Calculated properties

formula & system & functional & remark & carbon partial atomic charge (IAO scheme, ground state) [e] \\
\hline
nitrided SiO$_{2}$ film on the polar 4H-SiC surfaces & C atom (bonded to 1 H at 1.09 Å and 3 Si at 1.87 to 1.92 Å; 0.9 Å into the 4H-SiC from the interface at the C face (000-1) of 4H-SiC) in a stack & hybrid DFT (HSE06) & one small model of the interface & -0.97 \\